DFT results

With r²SCAN+rVV10, we obtain for the reaction O-H* + Al(OiPr)3 → O-Al(OiPr)2* + iPrOH (first ligand exchange) on α-cristobalite SiO2(101) surface with 4.9 single silanol groups/nm² (A_cell = 1.63 nm²) a TS bond length of the new H-O bond of 1.22 Å, a TS bond length of the new Al-O bond of 1.85 Å, a TS bond length of the scissile O-H bond of 1.19 Å, a TS bond length of the scissile Al-O bond of 1.79 Å and a lower bound on the magnitude of the TS imaginary frequency of 416 1/cm.